HSE12 run on In2Te3 (Cmc2_1, orthorhombic), -0.5% (001) biaxial strain finished: computed bandgap energy = 0.99 eV [expt.: unstrained In2Te3 (F-43m): band gap 1.0 eV (298 K)]
HSE06 run on Au3Al (Immm, orthorhombic) finished: average DOS within approximately ±0.2 eV of the Fermi level = 0.171 states/eV per atom, Fermi velocity averaged over the Fermi surface = 11.32 10⁵ m/s
BEEF-vdW run on TaPt2S4Te2 (C2/m, monoclinic), +4.5% (001) biaxial strain finished: average DOS within approximately ±0.2 eV of the Fermi level = 0.543 states/eV per atom
HSE06 run on Ag3AsSSe3 (Cm, monoclinic) finished: computed minimum direct energy gap = 0.829 eV
PBEsol run on Pb2AlTaO6 (P4/mmm) (remark: without LO-TO splitting) finished: highest phonon wavenumber at q = 0 (without LO–TO splitting) = 736 1/cm
rev-vdW-DF2 run on VTiNbS6 (Cm) finished: lattice constant a = 17.01 angstrom, lattice parameter b = 3.277 angstrom, unit-cell parameter c = 6.225 angstrom, calculated density = 3.860 g cm⁻³, average nearest-neighbor distance = 2.410 angstrom, lattice parameter β (conventional cell) = 107.8 deg
PBEsol run on Ba2CoPtN (P4/mmm, tetragonal), at 4 GPa finished: mean atomic volume = 20.8 Å3/atom
SevenNet-0 (machine-learned potential) run on HfSn2SiO8 (Pmmm) finished: mean atomic volume = 11.5 Å3/atom
PBEsol run on RbPrSe2 (R-3m, rhombohedral), at 1.5 GPa finished: magnetic moment per atom = 0.50 Bohr magnetons per atom
PBEsol run on C18H10Te4 (P-1, triclinic) (remark: doubtful: it includes the strain energy of another functional's geometry) finished: E_form = 0.22 eV/atom
rev-vdW-DF2 run on MgPt4PdSb (P4/mmm) finished: computed bandgap energy = 0.00 eV
LDA run on Cd6SSe2Te3 (Pmm2, orthorhombic) finished: mean atomic volume = 29.9 Å3/atom
MS-B86bl run on SnGeSSe (P2/m, monoclinic) finished: mean atomic volume = 23.4 Å3/atom
HSE06 run on GaB4AsSb4 (Cm, monoclinic) finished: computed minimum direct energy gap = 0.748 eV
WC run on Na2O (P4_2/mnm, tetragonal) (remark: doubtful) finished: reciprocal of the direction-averaged inverse hole effective mass = 1.758 m0
PBEsol+SOC run on GdBi2O4Cl (P4/mmm, tetragonal), -3% (001) biaxial strain finished: magnetic moment per atom = 0.87 Bohr magnetons per atom
PET-OMat-S (machine-learned potential) run on IrAl5 (P4/mmm, tetragonal) finished: elastic constant C44 = 18.82 GPa, ν (Hill average) = 0.337, speed of sound (longitudinal, polycrystalline) = 5.006 km/s, transverse elastic wave velocity in the polycrystal = 2.480 km/s, Debye temperature (elastic) = 330.7 K
HSE06 run on Hf2Mn2N (Cmmm, orthorhombic), in the unit cell of Hf2Ti2N finished: average DOS within approximately ±0.2 eV of the Fermi level = 0.414 states/eV per atom, near-E_F spin polarization = 0.55 %, highest spin moment of any atom = 3.879 μB
HISS run on Mn3Pt5 (P2/m, monoclinic), -1% (001) biaxial strain finished: average DOS within approximately ±0.4 eV of the Fermi level = 0.328 states/eV per atom, highest spin moment of any atom = 4.380 μB
Stillinger-Weber (force field) run on ordered Hg0.75Zn0.25Se (Amm2, orthorhombic), +1.5% (100) biaxial strain finished: mean atomic volume = 27.2 Å3/atom
HSE06+D3(BJ) run on C12H18Cd2Cl4N6Te2 (P-1, triclinic) finished: bulk modulus K = 13 GPa
MACE-MPA-0 (machine-learned potential) run on MoC (P-6m2, hexagonal), in the unit cell of VC finished: bulk modulus K = 567 GPa
PBEsol+DMFT run on Sc2NiAl3 (R-3m, rhombohedral) finished: largest long-lived d-shell local moment in the paramagnetic state = 0.062 μB, largest instantaneous d-shell moment m_inst = 0.994 μB, mass enhancement factor = 1.056
HSE06 run on InB3N3P (Amm2, orthorhombic), at 6 GPa finished: computed bandgap energy = 0.00 eV